Compound  Symmetry  Theory  Result
LiTcO4·3H2O  P63mc  HSE06  calculated band-gap energy 5.0 eV
Ni3ZnSi5  C2/c  r²SCAN  EFG V_zz (Zn) -0.49 ×10²¹ V/m²; EFG asymmetry parameter η at the Zn site 0.83; abs(C_Q) for Zn 1.45 MHz; frequency of the uppermost Zn NQR line 0.394 MHz
YBiMoO6  P-31c  r²SCAN  ΔE(VB1–VB2) 1.02 eV
Sc2CuZn  P4/mmm  r²SCAN  ε_2 at 3 eV excluding the intraband (Drude) term 9.7; ε_2 at 5 eV excluding the intraband (Drude) term 9.5
Ta4W  I4/m  r²SCAN  ε_2 at 3 eV excluding the intraband (Drude) term 17; ε_2 at 5 eV excluding the intraband (Drude) term 16
C7H7N5O2S  P-1  r2SCAN+rVV10  average C Bader charge 0.21 e; average H Bader charge 0.20 e; average O Bader charge -1.40 e; average N Bader charge -0.65 e; average S Bader charge 3.19 e
Sr3Pd6Ga2  Im-3m  r²SCAN  unscreened plasma energy of the conduction electrons 3.30 eV; ħω of the lowest plasmon 10.23 eV; plasmonic quality factor −ε_1/ε_2 at 633 nm 0.41; solar absorptivity of the opaque material 43 %; daylight transmittance of a 10 nm film 40 %; average interband contribution to Im(ε) in the 800–2500 nm range 32
ZrNb2Sb  Cmcm  r²SCAN  N(E_F) including spin-orbit coupling 0.56 per eV per atom
WRu3  Imm2  r²SCAN  ε_2 at 3 eV excluding the intraband (Drude) term 30; ε_2 at 5 eV excluding the intraband (Drude) term 13
PdCrO4  Cmcm  r²SCAN  average Pd Bader charge 1.28 e; average Cr Bader charge 2.16 e; average O Bader charge -0.86 e
La2Rh2Zn3  C2/m  r²SCAN  average interband contribution to Im(ε) in the 800–2500 nm range 32
TaCo4Pd  F-43m  r²SCAN  net magnetization 1.1 μ_B/atom